Simulation summary

Within EAM (force field), the (100) surface of Ag2Cu7 in C2/m (5.2 Å film) is found to have a γ_surf of 1.2 J/m^2.
a (10-10)-oriented InBiO2 surface in P6_3/mmc, #194 (14.5 Å thick film) was studied in PBEsol (remark: doubtful), where its work function equals 4.2 eV.
Within HISS, a (001)-oriented Rb2TcBr2I4 surface in C2/m, #12 (12.6 Å thick film) is found to have a calculated band gap Eg of 0.0 eV.
Within r²SCAN+SOC, a substitutional boron impurity at the carbon site (B_{C}) (next to 2 Nb and 4 Zr) in Zr3NbC4 in Cmmm, #65 (12.5% B substitution) is found to have a DOS near EF (about ±0.4 eV) of 0.187 states/eV per atom.
ordered Mg0.125Hg0.125Zn0.75S0.5Se0.5 in Fmm2, #42 was studied in PET-OMat-S (machine-learned potential), where its V/N equals 23 Å³/atom.
Within PBEsol, a substitutional tin impurity at the magnesium site (Sn_{Mg}) in SrMgCu2Si2 in P-3m1, #164 (substitution level 1/4) is found to have a DOS near EF (about ±0.4 eV) of 0.413 states/eV per atom.
Within SOGGA, Mg substituting for Na (site 1 of 3) in Na2ZrSe3 in C2/m (1 in 12) (remark: doubtful) is found to have a total magnetization of the cell of 0.237 μB and a largest local spin magnetic moment μ_spin of 0.030 μB.
a (10-10)-oriented MgHf2Ni4Al surface in P-3m1, #164 (10.7 Å thick film) was studied in HSE06, where its work function equals 3.7 eV.
Within r2SCAN, the (11-20) face of LaLuO3 (lanthanum lutetium oxide) in P3m1, #156 (7.5 Å thick film) is found to have a calculated band gap Eg of 3.3 eV. Experiment gives bulk LaLuO3 (perovskite, Pnma) an optical gap of 5.6 eV.
Within r²SCAN+rVV10, the (101) surface of CaCoF4 in I41/a (9.4 Å film) is found to have an electron affinity χ of 2.2 eV.
Within r2SCAN, a substitutional phosphorus impurity at the tellurium site (P_{Te}) in Hf5Te4 in I4/m, #87 (substitution level 1/12) is found to have an a of 10.71 Å, a c of 3.756 Å, an average of the 6 shortest interatomic distances from the doping site of 2.684 Å and a change in average atomic volume of -1.135 %.
A neutral missing carbon atom (V_{C}) in Sc4CuC2Sb in P-6m2, #187 (relative to the pure elements, supercell of 32 atoms) was studied in LDA (remark: doubtful: it includes the strain energy of another functional's geometry), where its formation enthalpy equals 1.6 eV.
Within HSEsol, a (100)-oriented SrPdSi3 surface in I4mm, #107 (6.4 Å thick film) (remark: doubtful) is found to have a DOS near EF (about ±0.2 eV) of 0.334 states/eV per atom.
a (0001)-oriented Ti2Pt3Zn2 surface in R-3m, #166 (6.6 Å thick film) was studied in r2SCAN, where its nearest-neighbor distance averaged over all atoms equals 2.571 Å, its separation of the film's two opposite outermost atomic planes equals 5.121 Å and its minimum interatomic distance equals 2.560 Å.
Within r²SCAN+D3(BJ), neutral interstitial tin (Sn_{i}) in BaSn2O3 in Pnna, #52 (relative to the pure elements, supercell of 24 atoms) is found to have a formation enthalpy of 3.0 eV.
Within r²SCAN+rVV10+SOC, a substitutional gold impurity at the platinum site (Au_{Pt}) in Zr2PtNi2 in P4/mbm, #127 (substitution level 1/6) is found to have an energy of substitution of 0.6 eV.
A neutral O vacancy (4-fold site) in Ac2O3 in P-3m1 (30-atom cell, Ac-rich) was studied in PBEsol, where its formation enthalpy equals 0.9 eV.
A neutral magnesium-on-zinc antisite defect (Mg_{Zn}) in ordered CaMg1.5Zn0.5 in P6_3/mmc, #194 (relative to the pure elements, supercell of 36 atoms) was studied in PBEsol, where its formation enthalpy equals 0.3 eV.
Within optB88-vdW, a substitutional titanium impurity at the tin site (Ti_{Sn}) in A15 Mo3Sn (substitution level 1/8) is found to have a DOS near EF (about ±0.4 eV) of 0.606 states/eV per atom.
The (100) surface of Sc4AsS3 in I4/mmm (10.4 Å film) was studied in r2SCAN, where its nearest-neighbor distance averaged over all atoms equals 2.548 Å, its separation of the film's two opposite outermost atomic planes equals 8.548 Å and its minimum interatomic distance equals 2.461 Å.
Within PBEsol+DMFT, a substitutional vanadium impurity at the chromium site (site 2 of 2) in LaCr4Se8 in R-3m, #166 (substitution level 1/8) is found to have a largest paramagnetic-state d-shell local moment at long times of 3.135 μB and a largest instantaneous d-electron local moment of 3.367 μB.
Within r2SCAN, a (001)-oriented ordered Cd0.5Zn0.5GeO3 surface in C2/c, #15 (5.3 Å thick film) is found to have a γ_surf of 1.5 J/m^2.
NaAu3TiTe4 in P-43m, #215 was studied in r2SCAN, where its calculated widest gap in the density of states around EF equals 0.902 eV and its calculated HOMO-LUMO energy gap ΔEHL equals 0.902 eV.
Within PBEsol, a (110)-oriented slab of YPd2Sn (~7 Å thick, outermost Pd replaced by Rh) is found to have a work function of 3.8 eV.
Te substituting for Sb (site 4 of 4) in In3Al3As2Sb4 in Cm (12.5% Te) was studied in r2SCAN, where its a equals 19.17 Å, its b equals 4.410 Å, its c equals 8.836 Å, its average of the 4 shortest interatomic distances from the doping site equals 2.841 Å and its change in average atomic volume equals 1.074 %.
a (010)-oriented Y6ZnSe5 surface in C2/m, #12 (6.1 Å thick film) was studied in PBEsol, where its work function equals 3.0 eV.
Nb3Mo2Ru in Cmmm was studied in PET-OMat-S (machine-learned potential), where its formation energy per atom equals -0.2 eV per atom.
Within r²SCAN+rVV10, TiNi3Ge2 in P63/mmc is found to have a DOS near EF (about ±0.4 eV) of 0.680 states/eV per atom.
A substitutional vanadium impurity at the zinc site in ordered Hg0.6Zn0.4Te in Cm, #8 (substitution level 1/6) was studied in PBEsol, where its energy of substitution equals 1.4 eV.
Within DD-r²SCANH, a neutral missing selenium atom (V_{Se}) (next to 1 Hf and 2 Zr) in ordered Hf0.75Zr0.25SSe in P2/m, #10 (24-site supercell) (remark: doubtful: the moment doesn't fit the electron count, so bands are partly filled on this k-mesh) is found to have a calculated widest gap in the density of states around EF of 0.318 eV, a calculated HOMO-LUMO energy gap ΔEHL of 0.000 eV, a total magnetization of the cell of 1.5 μB and a largest local spin magnetic moment μ_spin of 0.266 μB.
Within PET-OMat-S (machine-learned potential), MnRu3Ir2 in P2/m is found to have a V/N of 14 Å³/atom.
The (110) surface of pyrite-type MgTe2 in Pa-3 (9.9 Å film) was studied in revTPSS, where its electron affinity χ equals 3.8 eV.